Calculated properties

[SCAN+rVV10] Au3VO4 (I-42m): density of states within about 0.2 eV of the Fermi level = 0.361 states/eV per atom